DFT results

According to HSE06, oxygen interstitial close to the amorphous Al₂O₃/amorphous In₃GaZn₂O₈ interface (1.4 Å into the amorphous Al2O3 from interface 2, bonded to 1 Al + 2 O at charge +2, bonded to 3 Al + 1 In at charge -2) (remark: one site in one model; this method missed its lab check) has an effective correlation energy U (charge +1) of 0.22 eV and an effective correlation energy U (charge 0) of 1.50 eV. According to transition-state theory on HSE06-D3(BJ)//r2SCAN+rVV10, the reaction N-SiH2(NHtBu)* + H → N-SiH(NHtBu)* + H2 (hydrogen abstraction by a radical; following N-H* + SiH2(NHtBu)2 → N-SiH2(NHtBu)* + tBuNH2; the grafted Si is bonded to one NH of the surface) on β-Si3N4(0001) with 6.0 NH2 and 6.0 NH per nm² (1.50 nm² cell) (remark: not checked against measurements) has a log10 of the rate of crossing the barrier in s⁻¹ (from the gas at 1 Torr, per free site, 100 °C) of 5.6, a log10 of the rate of crossing the barrier in s⁻¹ (from the gas at 1 Torr, per free site, 200 °C) of 5.6, a log10 of the rate of crossing the barrier in s⁻¹ (from the gas at 1 Torr, per free site, 300 °C) of 5.6 and a log10 of the rate of crossing the barrier in s⁻¹ (from the gas at 1 Torr, per free site, 400 °C) of 5.6. According to HSE06, the Sn_{Ge}–Hᵢ pair in zinc-blende Si₀.₅Ge₀.₅ in F4̄3m (an ordered alloy, charge 0, spin 1/2, about C3v symmetry, nucleus: Si with 3 Ge at 2.39 to 2.40 Å and 1 Sn at 2.55 Å, 2.55 Å from the atom with the most spin, mean of 3 alike) (remark: this charge is never the stable one; sensitive to the k-mesh; rough, as it's sensitive to the k-mesh; the isotropic part lacks core polarization) has an isotropic ²⁹Si hyperfine coupling a of -4.83 MHz and an axial ²⁹Si hyperfine coupling b (A∥ = a + 2b) of -3.56 MHz. At the RPBE on r2SCAN geometries level, the point defect Li_{Ta} in Ta₄N₅ in I4/m (rich limits set by the pure elements or spontaneous vacancies, ignoring other compounds) (remark: not checked against measurements) shows a solution energy (Ta-rich, Li from bulk Li) of 0.06 eV and a solution energy (N-rich, Li from bulk Li) of -1.71 eV. At the r2SCAN+rVV10//rev-vdW-DF2 level, H adatom on Si-terminated tetragonal MoSi₂(112) at an H precoverage of 4.8 nm⁻² (1.65 nm² cell) (remark: the same calculation in rev-vdW-DF2 missed its lab check on clean surfaces; the clean surface's cell may differ in width) shows a change in adsorption energy from the clean surface (positive if weaker) of 0.27 eV. According to r2SCAN, an O atom (bonded to 2 Ga and 1 Zn at 1.87 to 2.04 Å) in amorphous oxide with a metal composition of In:Ga:Zn = 1:4:1 (defect-free, quenched sample 5) (remark: such values missed their lab check; a learned potential made the glass) has a quadrupole coupling C_Q of ¹⁷O of -3.40 MHz and a field-gradient asymmetry η of 0.48. At the r2SCAN level, vacant O site near the boundary between HfO₂ and GaN(0001) (1.5 Å into the amorphous HfO2 from interface 2, the N face, (000-1), of GaN against HfO2, at a site bonded to 3 Hf) (remark: one site in one model; shallow levels aren't counted; the defect moves or rebonds away from this site) shows a stable charge with the Fermi level at the VBM of GaN of 1 e and a stable charge with the Fermi level at the CBM of GaN of 0.00 e. At the r2SCAN+rVV10 level, the removal of one surface atom as GaH3(g) on H-adsorbed GaAs(110) (θ = 13.3 H/nm², initially adsorbate-free surface) (1.35 nm² cell) (remark: not checked against measurements; a rebuilt layer, which a real surface needn't reach; an upper bound) shows a removal energy (at the easiest site found, with any ligands taken from the surface) of 2.35 eV. According to PBEsol, Ca-doped wurtzite ZnS with Ca on 41.7% of cation sites (stress-free, one quasi-random Zn28Ca20S48 cell) (remark: not checked against measurements) has a longitudinal sound speed along c at open circuit of 4.78 km/s. At the DD-PBE0 on HSE06 geometries level, the Mg_{Zn}–W_{In} pair in InGaZnO₄ in P2/m (Ga and Zn ordered in rows, charge +2, spin 1/2, on the In site with 6 O at a mean 2.19 Å, about C1 symmetry) (remark: sensitive to the k-mesh) shows a net spin on all the Ga atoms of 0.01 electrons, a net spin on all the In atoms of 0.03 electrons, a net spin on all the Mg atoms of 0.00 electrons, a net spin on all the O atoms of 0.19 electrons, a net spin on all the W atoms of 0.76 electrons and a net spin on all the Zn atoms of 0.00 electrons. At the r2SCAN level, an In atom (with a share of the trapped electrons; neighbours O at 2.14, 2.15, 2.18 and 2.32 Å; nearest metal Ga at 2.59 Å; 2.27 Å from the defect) at an O vacancy holding one H (charge -1; as H on metal; the missing O was bonded to 2 In, 1 Ga and 1 Zn; nearest metals Zn at 2.0 Å, Ga at 2.1 Å, In at 2.3 Å, In at 2.5 Å and In at 3.2 Å) in amorphous In-Ga-Zn oxide (In:Ga:Zn = 3:1:1) (remark: not checked against measurements; a learned potential made the glass; it may ionize in a larger cell; metals trap two of the electrons, and in HSE06 such forms are almost never as stable as charge +1; without the cell's charged background, about 0.2 eV higher per unit of positive charge; with the core hole its sign may differ) shows an initial-state In 1s binding-energy shift (relative to its element's mean in the defect-free film) of -0.07 eV and an initial-state In 1s binding-energy shift (relative to the same atom without the defect) of 0.23 eV. At the optB86b-vdW on r2SCAN geometries level, Os on Hf's site in HfC in Fm-3m (rich limits set by the pure elements or spontaneous vacancies, ignoring other compounds) (remark: not checked against measurements) shows a solution energy (Hf-rich, Os from bulk Os) of 3.61 eV and a solution energy (C-rich, Os from bulk Os) of 2.19 eV. According to r2SCAN on HSE06 geometries, the point defect Re_{Al} in AlN (charge +2, spin 1, about C3v symmetry, nucleus: N with 1 Re at 1.91 Å and 3 Al at 1.95 to 1.97 Å, 1.91 Å from the atom with the most spin, mean of 3 alike) has a quadrupole coupling eQVzz/h of ¹⁴N of 1.06 MHz and a net spin on the atom (in its Voronoi cell) of 0.106 electrons. At the r2SCAN level, an O atom (bonded to 2 Ga and 1 Zn at 1.85 to 1.92 Å) in amorphous Ga-Zn oxide (Ga:Zn = 2:1) (defect-free, quenched sample 8) (remark: such values missed their lab check; a learned potential made the glass) shows a quadrupole coupling C_Q of ¹⁷O of 4.99 MHz and a field-gradient asymmetry η of 0.72. At the PBEsol level, Al-site Nb impurity at the 60° dislocation (b = 1/2⟨110⟩) in Al in Fm3̄m (Burgers vector 1/2⟨110⟩, line along ⟨110⟩, glide plane (111), one defect per 8.5 Å of line) shows a distance from Nb to its nearest atom (at the core) of 2.71 Å, a Löwdin charge of Nb (at the core) of 0.10 e, a distance of its best site from the core's centre of 1.0 Å and an excess Voronoi volume of its best site in the clean core of -1.8 %. According to r2SCAN, Zr on Ba's site in rhombohedral BaTiO3 in R3m (remark: this charge state isn't settled) has a distance from the Zr atom to its nearest neighbour, O (charge +1) of 2.06 Å and a displacement of the Zr atom from the lattice site (charge +1) of 0.82 Å. According to r2SCAN with HSE06 band edges, the point defect K_{Ga} in ordered Ga₀.₁₂₅Al₀.₈₇₅N in Cm (an ordered alloy, with the pure elements as reservoirs) (remark: not converged with the cell's size; not checked against measurements) has a formation energy with Fermi level in mid gap of 6.63 eV and a most stable charge with Fermi level in mid gap of -2 e. According to ωB97M-V/SMD//B3LYP-D4, the aqueous cleavage of the Si-O bond of Si(NH2)2(OH)-OSiH3 (a cluster model of silicon oxynitride) by HF with HCl (3 further explicit waters, etchant at 1 mol/L, its parts already together, an alternative to the lowest path found, associative path) (remark: this method missed its lab check) has a Gibbs energy barrier at 25 °C (largest rise from the reactants or any minimum reached first) of 40.0 kJ/mol. At the r2SCAN level, GaSb (F-43m) with Si on 1.56% of the Ga sites (2.7×10²⁰ cm⁻³) (periodic array of neutral dopants, at the undoped r2SCAN+rVV10 lattice, no spin-orbit coupling) (remark: not checked against measurements) shows a dopant scattering potential for electrons (rms matrix element times cell volume, between states 0.89 Å⁻¹ apart and 0.18 eV from the band edge) of 130 eV Å³. According to HSE06 on r2SCAN geometries, an O atom (bonded to 3 Ga at 1.85 to 1.89 Å) in amorphous oxide with a metal composition of In:Ga:Zn = 1:3:2 (defect-free, quenched sample 6) (remark: such values missed their lab check; a learned potential made the glass) has a quadrupole coupling C_Q of ¹⁷O of 6.23 MHz. According to PBEsol on HSE06 geometries, the Si_{Hf}–W_{Hf} pair in ordered Hf₀.₅Zr₀.₅O₂ in Pc (polar orthorhombic phase, Hf and Zr in alternate (001) planes, charge -1, spin 3/2, about C1 symmetry, nucleus: Zr with 7 O at 2.05 to 2.28 Å, 3.42 Å from the atom with the most spin) (remark: not checked against measurements) has a quadrupole coupling eQVzz/h of ⁹¹Zr of 14.1 MHz. According to optB88-vdW//rev-vdW-DF2, the dissociation of N(CH₃)₂* into CH₃NCH₂* and H* on the Al-terminated Al₃Ta(110) surface precovered with 17.2 Al atoms/nm² (1.4 nm² cell) (remark: not checked against measurements; the surface itself rearranges) has a reaction energy (each species adsorbed separately) of 0.70 eV. At the PBE0-D3(BJ) on r2SCAN+rVV10 geometries level, the reaction Si-H + HCl → Si-Cl + H2 of one molecule with one Si-H bond in amorphous Si₅₂N₅₆H₁₆ (a model of Si-rich SiN:H at 13 at.% H concentration) (at one 1.5 Å bond picked for a low transition state and for a low product, with the attacked Si bonded to 1 H, 2 N and 1 Si, and the leaving H to 1 Si) (remark: the glass is a bond-switching model) shows a calculated gap of the cell at Γ (before the molecule comes) of 4.08 eV, a calculated gap of the cell at Γ (with the molecule beside it, before it reacts) of 4.09 eV, a calculated gap of the cell at Γ (at the transition state) of 3.75 eV and a calculated gap of the cell at Γ (in the product) of 4.07 eV. At the TASK on r2SCAN geometries level, BP:C (F-43m, [C] = 1.3×10²¹ cm⁻³, 3.12% of the B sublattice) (periodic array of neutral dopants, at the undoped r2SCAN lattice, no spin-orbit coupling) (remark: not checked against measurements) shows a Fermi level above the conduction band edge (undoped host with as many electrons in jellium) of 0.318 eV. At the ωB97M-V/SMD//B3LYP-D4 level, the aqueous cleavage of the Si-N bond of Si(OSiH3)(NH2)2-NHSiH3 (a cluster model of silicon oxynitride) by F⁻ with NH4⁺ (3 further explicit waters, etchant at 1 mol/L, its parts already together, associative path) (remark: this method missed its lab check) shows an electronic energy of the product complex relative to the separated reactants of -110.4 kJ/mol. According to r2SCAN, diffusion of interstitial bromine in Ta₂N in P3̄1m (at the highest saddle for diffusion within the (001) plane, Br next to 6 Ta and 4 N) (remark: rough, from a coarse k-mesh) has a relaxation volume of 19.4 Å³. At the ωB97M-V//ωB97X-D3(BJ) level, the gas-phase dissociative electron attachment e⁻ + Pd(OH)(dmap) → Pd(dmap) + OH⁻ (dmap: 1-dimethylamino-2-propoxo) (remark: not checked against measurements) shows a thermochemical threshold energy at 0 K of 1.14 eV. According to r2SCAN, B substituted at the Zr position in non-crystalline Ni₅₀Zr₅₀ (mean over sites) (remark: a learned potential made the glass) has a Bader charge of B of -0.74 e, a Bader volume of B of 10.8 Å³, a magnetic moment of B of 0 μB and a distance from B to its nearest atom of 1.95 Å. According to harmonic transition-state theory on optB88-vdW//rev-vdW-DF2, Si₃H₈* dissociation to SiH₃SiHSiH₃* and H* on the Ni/Si-terminated NiSi(111) surface at a preadsorbed CO coverage of 8.6 nm⁻² (1.16 nm² cell) (remark: the same calculation in rev-vdW-DF2 missed its lab check on clean surfaces' barriers; the surface itself rearranges; the layer rearranges into a higher form than its reference, and a lower one may exist; the barrier may be too high, as the path starts above the reactants' lowest state) has a log10 of the backward rate constant in s⁻¹ (300 °C, per site at unit coverages) of -0.3. At the r2SCAN molecular dynamics level, the recoil ejection of HfF from the surface of rearranged form of amorphous HfO2 with F, then modified (O replaced by 2 F: 3.3 per nm²) (kick along the outward normal to the group HfF as a whole, which has 1 Hf-O and 5 Hf-F bonds to the surface and whose Hf lies 2.21 Å below the highest atom, 1.19 nm² cell at 0 K, one trajectory after a recoil of 15.31 eV, the departing fragment being the kicked atoms with any ligands that hung on them, less any that have broken away) (remark: may be off, as the trajectory didn't conserve energy well; a learned potential made the glass) shows a force pulling the departing fragment back (at 14.71 fs) of 4.85 eV/Å, a force pulling the departing fragment back (at 27.47 fs) of 6.20 eV/Å, a force pulling the departing fragment back (at 46.53 fs) of 6.17 eV/Å, a force pulling the departing fragment back (at 65.2 fs) of 1.69 eV/Å, a force pulling the departing fragment back (at 88.45 fs) of 3.96 eV/Å and a force pulling the departing fragment back (at 114.45 fs) of -0.85 eV/Å. At the r2SCAN level, the Be_{B}–C_{As} pair in c-BAs (in its lowest form at each charge) (remark: one charge would lose its carrier to a band; not checked against measurements) shows a transition level above valence band (0/-1) of 0.00 eV, a pressure coefficient of the transition level's height above the valence band (0/-1) of -4 meV/GPa and a pressure coefficient of the transition level's depth below the conduction band (0/-1) of -3 meV/GPa. According to r2SCAN, an O atom (bonded to 4 Zn; 3.69 Å from the defect) at interstitial H (charge -1; as a hydroxyl; nearest metals Zn at 2.5 Å, Zn at 2.6 Å, Zn at 2.6 Å, Ga at 2.7 Å and In at 2.7 Å) in amorphous oxide with a metal composition of In:Ga:Zn = 2:1:3 (remark: not checked against measurements; a learned potential made the glass; it may ionize in a larger cell; metals trap two of the electrons, and in HSE06 such forms are almost never as stable as charge +1; without the cell's charged background, about 0.2 eV higher per unit of positive charge; with the core hole its sign may differ) has an initial-state O 1s binding-energy shift (relative to its element's mean in the defect-free film) of 0.35 eV and an initial-state O 1s binding-energy shift (relative to the same atom without the defect) of 0.05 eV.